formula & symmetry & case & method & remark & result \\
\hline
monoclinic zirconium(IV) oxide & P21/c & oxygen interstitial, charge +2, C1 symmetry, atom: the defect's O, with 2 O and 2 Zr as neighbours & DFT (r2SCAN) & - & largest wavenumber from the one-atom partial Hessian (rest of the lattice frozen) 642 1/cm; single-atom vibrational frequency along the axis of intermediate stiffness with all other atoms frozen 501 1/cm; single-atom vibrational frequency in the softest direction with all other atoms frozen 343 1/cm \\
gaseous W(CO)2(N2) & - & name: dicarbonyl(dinitrogen)tungsten & PBE0-D3(BJ)//ωB97X-D3(BJ) & not checked against measurements & first vertical ionization energy 7.76 eV; adiabatic ionization energy (AIE) 7.70 eV; EA_v 1.71 eV; adiabatic EA 1.78 eV; vertical electron detachment energy of the anion 1.83 eV \\